Computed values

Crystal & Symmetry & System & Method & Remark & Result \\
\hline
tetragonal Ta-Fe compound Ta$_{5}$Fe & P4/mmm, no. 123 & - & HISS & - & computed band gap 0.00 eV \\
tetragonal Rb$_{2}$WClBr$_{5}$ & I4mm, no. 107 & neutral bromine vacancy (site 1 of 2), supercell size: 36 atoms, reference: pure elements & PET-MAD-S 1.6 (machine-learned potential) & - & defect formation energy 2.60 eV \\
InSiTe3 & P-31m & Nb substituting for In, 1 in 6 & rVV10 & - & computed gap between filled and empty levels 0.000 eV \\
monoclinic Ti$_{2}$V$_{2}$Si$_{2}$C & Cm, no. 8 & - & SG4 & doubtful: it includes the strain energy of another functional's geometry & energy of formation -0.56 eV/atom \\